First-principles data

Crystal; Symmetry; System; Method; Result
PtW₃; Pm3̄n; +2% (001) biaxial strain, out-of-plane dimension fixed; TM; "density of states within about 0.2 eV of the Fermi level 0.938 states/eV per atom; energy relative to the unstrained cell 28.94 meV/atom; mean in-plane stress, positive in tension 14.17 GPa"
AlCuMg₂; P6₃/mmc; -; TPSS; density of states within about 0.2 eV of the Fermi level 0.308 states/eV per atom